DFT results

* ZnAg₇ (Fm-3m): r2SCAN meta-GGA interband ε2 (3 eV) 3.1, interband ε2 (5 eV) 3.9
* Zn₂Er (Imma): r2SCAN meta-GGA interband ε2 (0.5 eV) 57, interband ε2 (0.75 eV) 59, interband ε2 (1 eV) 44, interband ε2 (1.25 eV) 24, interband ε2 (1.5 eV) 20, interband ε2 (2 eV) 12